Computed values

| Formula | Space group | System | Method | Remark | Result |
|---|---|---|---|---|---|
| MoS2 | - | 2D form, +1.6% biaxial strain in its plane | DFT (PBE) | - | IP 5.69 eV |
| C5Hf4Nb | R-3m | - | PW91 | - | DOS near E_F (about ±0.2 eV) 0.233 states/eV per atom |
| ordered Cd0.75Hg0.25Te | P3m1 | -0.5% biaxial strain in the (0001) plane | Stillinger-Weber (force field) | - | mean atomic volume 33.7 Å³/atom |
| OSn | - | 2D form, +2% uniaxial strain in its plane, at right angles to a shortest lattice vector | DFT (PBEsol) | - | a-axis lattice constant 3.338 Å; mean nearest-neighbor separation 2.129 Å; thickness excluding van der Waals radii 2.663 Å; minimum first-shell distance around Sn 2.129 Å; longest center-to-vertex distance in the Sn coordination polyhedron 2.159 Å; in-plane lateral strain -0.300 % |
| ReW3 | Immm | -1.6% uniaxial strain along [010] | SCAN | - | DOS near E_F (about ±0.2 eV) 0.578 states/eV per atom; Fermi velocity averaged over the Fermi surface 6.757 10⁵ m/s |
| Ge3Si2 | R3m | +3% biaxial strain in the (100) plane | Tersoff (force field) | - | mean atomic volume 22.5 Å³/atom |
| Ag2NiO2 | R-3m | - | RPBE | - | DOS near E_F (about ±0.2 eV) 0.494 states/eV per atom; spin polarization ratio near the Fermi energy 71.62 %; largest atomic spin magnetic moment 0.601 μ_B |
| Ag3AuGaIn3 | Amm2 | -3% biaxial strain in the (010) plane | PW91 | - | computed bandgap 0.00 eV |
| In3GaBi4 | Pmm2 | - | DFT (PBEsol) | - | mean atomic volume 28.3 Å³/atom |
| MoP | P-6m2 | -1.5% biaxial strain in the (0001) plane, other dimensions held | DFT (PBEsol) | - | mean nearest-neighbor separation 2.418 Å; minimum first-shell distance around Mo 2.418 Å; longest center-to-vertex distance in the Mo coordination polyhedron 2.418 Å |
| CdZnP4 | F222 | - | DFT (PBEsol) | doubtful: it includes the strain energy of another functional's geometry | formation energy from the elements -0.13 eV atom⁻¹ |
| ZnCuSi | P-62m | on the lattice of ScCuSi | DFT (PBEsol) | - | DOS near E_F (about ±0.2 eV) 0.414 states/eV per atom |